Compound; Case; Method; Remark; Minimum adsorbate–surface C–Ir distance [angstrom]; Minimum adsorbate–surface O–Ir distance [angstrom]; Intra-adsorbate C–H bond length [angstrom]; Intra-adsorbate C–O bond length [angstrom]; Intra-adsorbate O–H bond length [angstrom]
CH2OH on Ir(111) in the presence of preadsorbed acac (3.1 ligands/nm²); 1.61 nm² cell, acac: acetylacetonate; rev-vdW-DF2; "the layer has a lower arrangement that the search missed; the search may have missed a lower arrangement of the layer"; 2.08; 2.24; 1.09; 1.48; 0.99